DFT (PBEsol) predicts that K2Cu4Nb2TeSe7 (Cm) (long dopant–dopant distance) has an E(pair) − E(isolated defects) of 0.001 eV.